Simulation summary

Ca4Pd3Ag [Pmm2]; SOGGA; DOS near E_F (about ±0.4 eV): 0.375 states/eV per atom
orthorhombic ordered RuCl₂.₅I₀.₅ [Amm2, orthorhombic]; PBEsol; DOS near E_F (about ±0.4 eV): 0.707 states/eV per atom
Au [Im-3m], Ti substituting for Au, 1 in 32; PBEsol; DOS near E_F (about ±0.4 eV): 0.316 states/eV per atom
monoclinic Ag₈Al₃ [C2/m, monoclinic], neutral aluminum antisite on the silver site (AlAg) (site 3 of 4), 33 atoms/cell; r²SCAN+SOC; DOS near E_F (about ±0.4 eV): 0.251 states/eV per atom
rhombohedral La₂Rh₃Zn [R3̄m, rhombohedral], neutral rhodium vacancy (VRh), 24 atoms/cell; HSE03; DOS near E_F (about ±0.4 eV): 0.406 states/eV per atom
cubic NbNi₂Sn [Fm3̄m, cubic], neutral nickel vacancy (VNi), 32 atoms/cell; AM05; DOS near E_F (about ±0.4 eV): 0.737 states/eV per atom
rhombohedral SrAg₂Zn [R3̄m, rhombohedral], neutral zinc vacancy (VZn), 32 atoms/cell; r²SCAN; DOS near E_F (about ±0.4 eV): 0.410 states/eV per atom
hexagonal ZrTiSn [P6̄2m, hexagonal]; WC; DOS near E_F (about ±0.4 eV): 0.810 states/eV per atom